Computed values

Li1 Mo1 O2 (P-1) was studied in HSE06, where its calculated minimum direct energy gap equals 1.95 eV, its theoretical density equals 6.17 g/cc and its energy relative to the most stable decomposition products equals -20 meV atom⁻¹.

Within r2SCAN, Na5 Sc3 Se4 (P-3m1) is found to have a volume of 27.8 Å³/atom.

O7 P2 V2 (C2/c) was studied in r2SCAN, where its volume equals 11.1 Å³/atom.

B4 Os1 Re1 (Amm2) was studied in r2SCAN, with independent particles, where its film extinction coefficient at 193 nm equals 2.28, its film refractive index at 193 nm equals 2.36 and its thickness for OD 3 at 193 nm equals 45 nm.

Within r2SCAN+rVV10, the (001) facet of Cu2 Ge1 Sn1 Sr1 Te4 (Cm) is found to have a γ_surf of 0.39 J/m^2.

C11H9BN2F4 (P1) was studied in r2SCAN+rVV10, where its theoretical density equals 1.61 g/cc, its energy relative to the most stable decomposition products equals 514 meV atom⁻¹ and its E_coh per atom equals 4.92 eV/atom.

Within r2SCAN+rVV10, Ag2 Ge1 Mg1 Te4 (I-42m) is found to have a volume of 31.5 Å³/atom.

Bi8 Ni8 O23 (Pmc21) was studied in r2SCAN+U, where its theoretical density equals 8.41 g/cc and its energy relative to the most stable decomposition products equals 27 meV atom⁻¹.